{"formula": "the reaction Rh(CH2CHCHCH2)(Cp)* + O* → Rh(cyclo[CCHCHCHCH])(CH2CHCHCH2)* + OH* on Rh(111) precovered with 10.2 O per nm²", "case": "1.57 nm² cell", "xc": "harmonic transition-state theory on r2SCAN+rVV10//rev-vdW-DF2", "remark": "the same calculation in rev-vdW-DF2 missed its lab check on clean surfaces' barriers; an adsorbate's ring lies on the surface, and has nearly left its metal; the barrier may be too high, as the path starts above the reactants' lowest state; the slab's lower magnetic state isn't used; may be too fast, as any rise to the separated fragments isn't counted", "log10 of the forward rate constant in site⁻¹ s⁻¹ at 200 °C and unit coverages": -8.6, "log10 of the forward rate constant in site⁻¹ s⁻¹ at 300 °C and unit coverages": -4.7, "log10 of the forward rate constant in site⁻¹ s⁻¹ at 400 °C and unit coverages": -1.9}